DFT results

When helium trapped by the tungsten vacancy in WN (Pm-3m) is calculated with r2SCAN (remark: not checked against measurements), the base-10 logarithm of the number of vacancies per host atom needed to bind half of the helium atoms at 100 °C is -4.7, the base-10 logarithm of the number of vacancies per host atom needed to bind half of the helium atoms at 400 °C is -3.1 and the base-10 logarithm of the number of vacancies per host atom needed to bind half of the helium atoms at 800 °C is -2.3.